First-principles data

## InNiTlF6 (No. 149)
SCAN+rVV10 results
theoretical E_gap: 3.57 eV

## W2N3Cl3 (No. 6)
rVV10 results
theoretical E_gap: 0.58 eV

## B19 IrW, +2.4% uniaxial strain parallel to [001]
OFR2 results
theoretical E_gap: 0.00 eV

## TaHf2VSi4 (No. 47), pressurized to 6 GPa
WC results
theoretical E_gap: 0.00 eV

## ordered Cd0.8Zn0.2Se0.6S0.2Te0.2 (No. 5), ordered C2 structure with 50% unlike-atom pairs
optPBE-vdW results
theoretical E_gap: 0.43 eV

## D019 Fe3Ga (P63/mmc)
TASK results
theoretical E_gap: 0.00 eV

## C6H10S2 (P21/c), -1.5% biaxial strain in the (001) plane
rVV10 results
theoretical E_gap: 2.97 eV

## AlCsCl2Br2 (No. 160)
HSE06@PBE results
theoretical E_gap: 1.80 eV

## VPt3Se6Te2 (P3m1), -1% uniaxial strain along [11-20]
rev-vdW-DF2 results
theoretical E_gap: 0.00 eV

## chalcopyrite ZnSiP2 (I-42d), -2.4% biaxial strain in the (110) plane, other dimensions held
HSE06 results
theoretical E_gap: 1.74 eV
observed: unstrained ZnSiP2 (I-42d): band gap = 2.13 eV (77 K, pseudodirect, possibly indirect or defect-related; E perpendicular to c, absorption)

## CoNi (R-3m)
optB86b-vdW results
theoretical E_gap: 0.00 eV

## ordered W0.5Mo0.5Se0.25Te1.75 (No. 156)
HSE06 results
theoretical E_gap: 0.77 eV